## akimotoite (MgSiO3) [R-3], (0001) surface, 4.6 Å film
DFT (PBE) results
electron affinity (EA): 1.29 eV

## SnSi2 [Imm2], (010) surface, 18.4 Å film, hydrogen-capped
HSE06@PBE results
electron affinity (EA): 3.67 eV

## orthorhombic ScGaN2(010) [Pmmn], thickness t = 6.7 Å
revTPSS results
electron affinity (EA): 2.48 eV

## rhombohedral magnesium tin nitride(11-20) [R3m], thickness t = 6.8 Å
DFT (PBEsol) results
electron affinity (EA): 4.71 eV

## β-silver aluminium oxide(010), thickness t = 6.9 Å
HSE06@PBE results
electron affinity (EA): 4.73 eV

## trigonal Al3As2Sb(11-20) [P3m1], thickness t = 10.3 Å
DFT (PBEsol) results
electron affinity (EA): 4.57 eV

## trigonal Sn2PbS3(10-10) [P-3m1], thickness t = 7.2 Å
DFT (PBE) results
electron affinity (EA): 4.36 eV

## orthorhombic antimony sesquioxide(001) [Pccn], thickness t = 8.1 Å
DFT (PBEsol) results
electron affinity (EA): 3.64 eV

## chalcopyrite lithium indium ditelluride(110) [I-42d], thickness t = 11.5 Å
HSE06@PBE results
electron affinity (EA): 3.73 eV

## w-aluminium nitride(10-10), thickness t = 5.4 Å
HSE06@PBE results
electron affinity (EA): 2.72 eV
lab value: AlN (wurtzite, P63mc): electron affinity 1.9 eV (298 K)

## monoclinic SnGeSiN4(010) [P2_1/m], thickness t = 4.7 Å
DFT-LDA results
electron affinity (EA): 5.93 eV

## rhombohedral Zn5SeTe4(11-20) [R3m], thickness t = 8.5 Å
DFT (PBEsol) results
electron affinity (EA): 3.51 eV